We ran r2SCAN on rhombohedral Mo2TaC2 (space group R-3m) and found that its average volume per atom is 12.0 Å3/atom.